CuBeGaSe3 (No. 8); DFT-r2SCAN (remark: signs depend on the cell's orientation); d33 (SHG): 33.1 pm/V; d11 (SHG): -25.2 pm/V; d13 (SHG): 21.8 pm/V; d12 (SHG): 15.9 pm/V; d31 (SHG): -5.27 pm/V; d32 (SHG): -0.67 pm/V